{"formula": "SnTe₂", "sg": "I4₁/amd, #141", "case": "neutral missing tin atom (VSn), 24-atom cell", "xc": "LDA", "near-Fermi-level density of states (DOS, window half-width ≈ 0.4 eV) [states/eV per atom]": 0.537}
{"formula": "In₂NAs", "sg": "P3m1, #156", "case": "substitutional sulfur on the nitrogen site (SN), 1 in 9", "xc": "PBE+D3", "near-Fermi-level density of states (DOS, window half-width ≈ 0.4 eV) [states/eV per atom]": 0.161}
{"formula": "ZrNb₂N₃", "sg": "Amm2, #38", "xc": "r²SCAN", "near-Fermi-level density of states (DOS, window half-width ≈ 0.4 eV) [states/eV per atom]": 0.375}
{"formula": "Au₂Mg", "sg": "I4/mmm, #139", "xc": "AM05", "near-Fermi-level density of states (DOS, window half-width ≈ 0.4 eV) [states/eV per atom]": 0.307}